Calculated properties

- CrB-type WB: LDA density of states within about 0.2 eV of the Fermi energy 0.398 states/eV per atom, mean Fermi velocity ⟨vF⟩ 6.647 10⁵ m/s
- trigonal Zn2CaSb2 in P-3m1: PBE density of states within about 0.2 eV of the Fermi energy 0.036 states/eV per atom
- L10 CuAu, pressure: 3 GPa: PBEsol density of states within about 0.2 eV of the Fermi energy 0.303 states/eV per atom, mean Fermi velocity ⟨vF⟩ 10.69 10⁵ m/s, isotropic shear modulus μ (Hill approximation) 40.64 GPa, Hill-averaged Young's modulus 113.7 GPa, c11 226.8 GPa, c12 162.6 GPa; vs measured: CuAu (fcc, Fm-3m) at ambient pressure: Young's modulus = 102.97 GPa (polycrystal)
- ZrGa2-type Al2Ti: PBEsol density of states within about 0.2 eV of the Fermi energy 0.433 states/eV per atom, isotropic shear modulus μ (Hill approximation) 85.94 GPa, Hill-averaged Young's modulus 206.4 GPa, νH 0.201, polycrystalline P-wave velocity 7.960 km s⁻¹, vt (polycrystal) 4.872 km s⁻¹